the gas-phase reaction BMe3(NH3) → BMe3 + NH3 was studied in a collision-limit estimate on PBE0-D3(BJ) (remark: not checked against measurements), where its log10 of an upper bound on the high-pressure rate constant in s⁻¹ (200 °C) equals 12.1.

wurtzite-type AlN with magnesium substituted on 25% and tungsten on 8.33% of the cation sites (zero stress, one Al₃₂Mg₁₂W₄N₄₈ special quasirandom structure (SQS), single-domain) was studied in r2SCAN (remark: the same calculation in r2SCAN+rVV10 missed its lab check), where its piezoelectric constant d33 equals 10.0 pm/V, its piezoelectric constant d31 equals -3.7 pm/V, its piezoelectric constant d15 equals -2.8 pm/V and its piezoelectric constant d33,f of a clamped film (along c) equals 7.03 pm/V.

the reaction [Ba(NH₃)(H₂O)₈]²⁺ ⇌ [Ba(NH₃)(OH)(H₂O)₅]⁺ + 2 H₂O + H⁺ in aqueous solution was studied in ωB97M-V/SMD//B3LYP-D4 with 12 explicit outer waters (remark: this method missed its lab check; the method's mean absolute error on like measurements is 1.6 log units), where its pKa at 25 °C equals 14.4 and its standard Gibbs energy of reaction at 25 °C equals 82.0 kJ/mol.

polar orthorhombic (Pca21) Hf0.5Zr0.5O2 with Ce on 6.25% of the cation sites ((111) film at +2% biaxial strain, one quasi-random Hf15Zr15Ce2O64 cell, uniform polarization reversal with the polar and spacer layers swapping roles) was studied in r2SCAN (remark: not checked against measurements), where its energy of the reversed state relative to the start, with the dopants left in place equals 0.2 meV per formula unit and its spontaneous polarization (half the charge switched along c) equals 43.9 μC/cm².

A freestanding (100) thin film (t = 1.73 nm) of Mo (No. 229) (at 300 K, for charge transport in the [001] direction in a slab of 11 atomic planes) was studied in RPBE on rescaled r2SCAN geometries (remark: not checked against measurements), where its ballistic conductance per width (Fermi level shifted by -0.2 eV) equals 16.0 G₀/nm, its ballistic conductance per width (Fermi level shifted by -0.1 eV) equals 17.3 G₀/nm, its ballistic conductance per width (Fermi level shifted by +0.1 eV) equals 19.6 G₀/nm and its ballistic conductance per width (Fermi level shifted by +0.2 eV) equals 21.3 G₀/nm.

the argon–tantalum neutral-atom pair in isolation (lowest-energy state found, zero impact parameter, as a function of c.m. collision energy) was studied in scalar-relativistic PBE0 (remark: not checked against measurements), where its distance of closest approach (at 300 eV) equals 0.834 Å, its distance of closest approach (at 1000 eV) equals 0.595 Å and its distance of closest approach (at 3000 eV) equals 0.4221 Å.

the gas-phase reaction AsEtCl2 → AsCl2 + Et was studied in ωB97M(2)//PBE0-D3(BJ), where its bond dissociation enthalpy at 298 K equals 263.3 kJ/mol.

the gas-phase dissociative ionization e⁻ + B(tBu)Cl2 → BCl2 + tBu⁺ + 2 e⁻ was studied in ωB97M-V//ωB97X-D3(BJ) (remark: not checked against measurements), where its thermochemical threshold energy at 0 K equals 10.81 eV.

BaNi₂Si₂ (No. 63) (r2SCAN-relaxed structure, b < a < c) was studied in HSE06, where its ballistic conductance per area (across the (111) plane) equals 0.292 ×10¹⁵ S/m².

The Mg_Ga–V_O center in β-Ga₂O₃ (charge 0, spin 1/2, on the O site with 3 Ga at a mean 1.91 Å and the Ga site with 6 O at a mean 2.00 Å, about C1 symmetry, nucleus: Ga with 5 O at 1.91 to 1.98 Å, 3.52 Å from the atom with the most spin) was studied in HSE06 (remark: this charge is never the stable one; the isotropic part lacks core polarization), where its isotropic ⁶⁹Ga hyperfine coupling a equals 76.5 MHz and its axial ⁶⁹Ga hyperfine coupling b (A∥ = a + 2b) equals 7.33 MHz.

Within ωB97M-V//PBE0-D3(BJ) in PySCF, the gas-phase reaction ZrBr(OMe)3 → ZrBr(OMe)2 + OMe (remark: not checked against measurements) is found to have a bond dissociation enthalpy at 298 K of 469.7 kJ/mol.

Within rev-vdW-DF2, CCHCHCC adsorbed on Al/Ni-terminated NiAl(110) precovered with 8.5 O per nm² (0.94 nm² cell) (remark: the layer rearranges into a higher form than its reference, and a lower one may exist) is found to have a net Bader charge on the adsorbate of -2.10 e, a work function change on adsorption of -0.64 eV and a highest harmonic wavenumber of the adsorbate of 3099 cm-1.

Within r2SCAN+rVV10, gadolinium- and fluorine-doped tetragonal ZrO₂ (space group P42/nmc) with Gd on 12.5% of the cation sites and F on 6.25% of the anion sites (zero external stress, random alloy modelled by one Zr₂₈Gd₄O₆₀F₄ SQS) is found to have a mean Born effective charge of Gd of 4.04 e, a mean Born effective charge of Zr of 5.36 e, a mean Born effective charge of O of -2.66 e and a mean Born effective charge of F of -1.60 e.

Within HSE06 on r2SCAN geometries, Al migration by the vacancy mechanism in MoN (Pnma) (on Mo's site, paired with a vacancy of Mo, axes b < c < a) (remark: not checked against measurements; the perfect host can distort, which makes this less sure; a structure wasn't relaxed in its final electronic state; a hybrid on so coarse a k-mesh is unreliable in a metal; activation energies built on it missed their lab check) is found to have a migration barrier (along [010]) of 2.79 eV.

Within scalar-relativistic PBE0, the strontium–indium neutral-atom pair in isolation (ΔE = E_pair − ΣE_atom, lowest electronic state identified) (remark: not checked against measurements) is found to have an interaction energy (0.3 Å apart) of 10975.7 eV, an interaction energy (0.35 Å apart) of 7514.0 eV, an interaction energy (0.4 Å apart) of 5254.7 eV, an interaction energy (0.45 Å apart) of 3711.8 eV, an interaction energy (0.5 Å apart) of 2709.5 eV and an interaction energy (0.6 Å apart) of 1558.2 eV.

Within HSE06 + Boltzmann transport with a constant relaxation time, LaRh3Si2 (P6/mmm) (r2SCAN structure) (remark: the same calculation in r2SCAN missed its lab check on Hall coefficients for a constant mean free path; so anisotropic that a polycrystal's value can lie far from the mean) is found to have an ordinary weak-field Hall coefficient at 295 K (negative if electron-like) (field along a) of -0.761 ×10⁻¹⁰ m³/C, an ordinary weak-field Hall coefficient at 295 K (negative if electron-like) (field along c) of -7.98 ×10⁻¹⁰ m³/C and an ordinary weak-field Hall coefficient at 295 K (negative if electron-like) (averaged over directions) of -3.17 ×10⁻¹⁰ m³/C.

Within ωB97M-V without VV10//ωB97X-D3(BJ), gaseous CCl2BrI (name: bromodichloroiodomethane) (remark: not checked against measurements) is found to have a mean static electronic polarizability of 14.3 Å³.

Substitutional C on the N site at the (10-10) IDB* in InN (No. 186) (charge state -1) was studied in HSE06 on r2SCAN geometries (remark: not checked against measurements), where its segregation energy (on the site nearest the fault plane, negative if bound) equals 0.158 eV and its segregation energy (on the lowest site near the fault, negative if bound) equals -0.040 eV.

Within scalar-relativistic r2SCAN, the rhodium–lead neutral-atom pair in isolation (Rh → Pb (at rest), vs. E_lab, classical scattering on the repulsive part of V(r), lowest state found) (remark: not checked against measurements) is found to have a nuclear stopping cross section (at 150 eV) of 378 eV Å², a nuclear stopping cross section (at 449 eV) of 744 eV Å², a nuclear stopping cross section (at 1497 eV) of 1430 eV Å² and a nuclear stopping cross section (at 4490 eV) of 2410 eV Å².

Within r2SCAN, the N_O defect in a-In-Zn-O (In/Zn = 1/3) (site: O, original coordination: 4 Zn (1.96, 1.96, 2.00, 2.05 Å)) (remark: a learned potential made the glass; not checked against measurements, and a related check on crystals missed; a single hole may be bound too weakly; one site in one model; the holes would rather be in the valence band) is found to have a transition level below conduction band (+1/0) of 1.19 eV and a transition level above valence band (+1/0) of -0.18 eV.

The reaction C6H11* + H2 → C6H12 + H* at a full inhibitor layer of 3-hexyne (bound by hexyne + H* → C6H11*; 2.8 per nm²) on Cu₂O(100) with a bridging OH density of 5.6 nm⁻², as a model of the native oxide on Cu (1.43 nm² slab cell, gas phase at 10 Pa) was studied in transition-state theory on r2SCAN+rVV10 (remark: this method missed its lab check on layers' densities and losses; a spin crossing wasn't calculated; with estimated vibrations), where its log10 of the net rate per site in s⁻¹, ignoring competing reactions (150 °C) equals -19.1, its log10 of the net rate per site in s⁻¹, ignoring competing reactions (250 °C) equals -14.7, its log10 of the net rate per site in s⁻¹, ignoring competing reactions (350 °C) equals -11.7 and its log10 of the net rate per site in s⁻¹, ignoring competing reactions (450 °C) equals -9.5.

TaN (No. 187) (WC-type phase, under pure shear stress on (10-10) along [-12-10]) was studied in r2SCAN, where its strain normal to the plane (at 1.4% shear strain) equals 0.0 %, its strain normal to the plane (at 3.5% shear strain) equals 0.1 %, its strain normal to the plane (at 7% shear strain) equals 0.4 %, its strain normal to the plane (at 10.5% shear strain) equals 0.9 %, its strain normal to the plane (at 14% shear strain) equals 1.6 % and its strain normal to the plane (at 17.5% shear strain) equals 2.4 %.

TaI₅* + SiCl₃* -> TaI₄* + SiCl₃I* on Si-terminated TaSi₂ (10-12) was studied in optB88-vdW//rev-vdW-DF2 (remark: the same calculation in rev-vdW-DF2 missed its lab check; the barrier may be far too high, as the path may not begin at the reactant's lowest pose; only an estimate, as no saddle converged; further bonds break past the saddle), where its activation barrier from the separately adsorbed reactants equals 0.79 eV.

gaseous MoCl2 (name: molybdenum dichloride) was studied in ωB97X-D3(BJ), where its zero-point energy equals 0.055 eV.